Task: estimate the MGGAC result for TlCdAsCl6 (P312) (on the lattice of TlCdSbCl6).
Answer: computed lowest direct band-gap energy E_dir 3.651 eV

Q: What does r²SCAN give for LaCuSnS3 (P2_1/m) (+2% biaxial strain in the (001) plane, other dimensions held) (remark: doubtful: it relaxed to a cell whose proportions differ from the given one's by over 8%; without LO-TO splitting)?
A: The highest phonon wavenumber at q = 0 (without LO–TO splitting) is 298 cm⁻¹.

Q: What does HSE give for MgHgSe2 (P-4m2)?
A: The computed E_gap is 1.5 eV.

Q: What does HSE give for ScTlGeF6 (P312)?
A: The computed E_gap is 5.5 eV.

Q: What does r²SCAN give for PdIn2SnBi (P3m1)?
A: The lowest optical-branch frequency at the BZ center (negative for an imaginary mode) is 51.74 cm⁻¹.

Task: estimate the r2SCAN+rVV10+SOC result for CuIn4AlTe8 (P-42m).
Answer: E_f -0.4 eV atom⁻¹

Q: What does HSE give for Mg3HgO4 (Imm2)?
A: The computed lowest direct band-gap energy E_dir is 2.486 eV.

Q: What does SOGGA11 give for In5PAs4 (I-4m2) (+1.2% biaxial strain in the (001) plane)?
A: The average volume per atom is 29 Å³ per atom.

Task: estimate the r²SCAN result for LaCuSe2 (R-3m).
Answer: lowest optical-branch frequency at the BZ center (negative for an imaginary mode) 57.96 cm⁻¹

Task: estimate the AM05 result for Ag3CuAl4 (P4/mmm).
Answer: computed E_gap 0.0 eV

Task: estimate the vdW-DF-cx result for Mg3BN3 (P4/mmm) (-1.5% biaxial strain in the (001) plane).
Answer: computed E_gap 0.3 eV

Q: What does r2SCAN+rVV10 give for NaSe2F2 (C2/m)?
A: The DOS near E_F (about ±0.2 eV) is 0.075 states/eV per atom.

Q: What does r2SCAN+D3(BJ) give for Au4H4SeS3 (Cm)?
A: The compression modulus is 21 GPa.

Task: estimate the r²SCAN result for AgCuIn2Se4 (I-4) (+1.5% shear strain between [001] and [100]) (remark: without LO-TO splitting).
Answer: highest phonon wavenumber at q = 0 (without LO–TO splitting) 211 cm⁻¹

Task: estimate the GGA-PBEsol result for MgCdS2 (I-42d) (remark: without LO-TO splitting).
Answer: highest phonon wavenumber at q = 0 (without LO–TO splitting) 348 cm⁻¹

Q: What does HSE give for pyrite-type CdO2 (-1.2% biaxial strain in the (110) plane)?
A: The average volume per atom is 12 Å³ per atom.